* orthorhombic Fe2B3 (space group Cmcm): PBEsol longitudinal sound velocity vl (polycrystalline) 8.435 km s⁻¹, isotropic aggregate VS 4.476 km s⁻¹, elastic-constant Debye temperature TD 764.4 K
* rhombohedral Ba2AuN (space group R3m): PBEsol longitudinal sound velocity vl (polycrystalline) 2.895 km s⁻¹, isotropic aggregate VS 1.462 km s⁻¹, elastic-constant Debye temperature TD 163.4 K
* L12-ordered Au3Cu: MACE-MPA-0 (machine-learned potential) longitudinal sound velocity vl (polycrystalline) 3.253 km s⁻¹, isotropic aggregate VS 1.324 km s⁻¹, elastic-constant Debye temperature TD 174.5 K
* cubic LaMn2 (space group Fd-3m): HISS (remark: not the ground state; doubtful) longitudinal sound velocity vl (polycrystalline) 3.562 km s⁻¹, isotropic aggregate VS 1.858 km s⁻¹, elastic-constant Debye temperature TD 206.5 K
* MnFePd3Ni3 (space group C2/m): PBEsol longitudinal sound velocity vl (polycrystalline) 5.688 km s⁻¹, isotropic aggregate VS 3.061 km s⁻¹, elastic-constant Debye temperature TD 437.9 K
* cubic W2CrMn (space group Fm-3m), cell parameters taken from V2CrMn: MACE-MPA-0 (machine-learned potential) longitudinal sound velocity vl (polycrystalline) 6.511 km s⁻¹, isotropic aggregate VS 2.909 km s⁻¹, elastic-constant Debye temperature TD 424.4 K
* Cr2Pt2AgAu3 (space group Fmmm): PBEsol longitudinal sound velocity vl (polycrystalline) 4.035 km s⁻¹, isotropic aggregate VS 1.889 km s⁻¹, elastic-constant Debye temperature TD 253.2 K
* orthorhombic Au4CoGa (space group Cmmm): PBEsol longitudinal sound velocity vl (polycrystalline) 3.479 km s⁻¹, isotropic aggregate VS 1.288 km s⁻¹, elastic-constant Debye temperature TD 174.5 K
* cubic MgHfCo2 (space group Fm-3m): PET-OMat-S (machine-learned potential) longitudinal sound velocity vl (polycrystalline) 5.018 km s⁻¹, isotropic aggregate VS 2.803 km s⁻¹, elastic-constant Debye temperature TD 382.1 K
* cubic LaHg2Zn (space group Fm-3m): PET-MAD-S 1.6 (machine-learned potential) longitudinal sound velocity vl (polycrystalline) 2.632 km s⁻¹, isotropic aggregate VS 0.660 km s⁻¹, elastic-constant Debye temperature TD 78.30 K
* FeCoNi (space group Pnma): PBEsol longitudinal sound velocity vl (polycrystalline) 6.074 km s⁻¹, isotropic aggregate VS 3.041 km s⁻¹, elastic-constant Debye temperature TD 462.0 K
* Ti3SnO (space group Pm-3m): SevenNet-0 (machine-learned potential) longitudinal sound velocity vl (polycrystalline) 5.470 km s⁻¹, isotropic aggregate VS 2.450 km s⁻¹, elastic-constant Debye temperature TD 335.5 K
* cubic Mg3Ni3P4 (space group P-43m): MACE-MPA-0 (machine-learned potential) longitudinal sound velocity vl (polycrystalline) 5.854 km s⁻¹, isotropic aggregate VS 2.648 km s⁻¹, elastic-constant Debye temperature TD 348.6 K
* RhNiCu2Al4 (space group Imm2): PBEsol longitudinal sound velocity vl (polycrystalline) 6.218 km s⁻¹, isotropic aggregate VS 3.245 km s⁻¹, elastic-constant Debye temperature TD 463.7 K
* PbO (space group Fm-3m), on the lattice of BaO: PET-OMAD-S (machine-learned potential) longitudinal sound velocity vl (polycrystalline) 2.431 km s⁻¹, isotropic aggregate VS 1.345 km s⁻¹, elastic-constant Debye temperature TD 162.0 K
* zinc-blende BeSe (space group F-43m): PET-MAD-S 1.6 (machine-learned potential) longitudinal sound velocity vl (polycrystalline) 5.970 km s⁻¹, isotropic aggregate VS 3.630 km s⁻¹, elastic-constant Debye temperature TD 462.4 K
* orthorhombic BaFe2Ga5 (space group Immm): r²SCAN longitudinal sound velocity vl (polycrystalline) 4.008 km s⁻¹, isotropic aggregate VS 2.296 km s⁻¹, elastic-constant Debye temperature TD 283.8 K
* Mo4NiGaS8 (space group F-43m), on the lattice of Cr4NiGaS8: MACE-MPA-0 (machine-learned potential) longitudinal sound velocity vl (polycrystalline) 5.974 km s⁻¹, isotropic aggregate VS 3.063 km s⁻¹, elastic-constant Debye temperature TD 393.4 K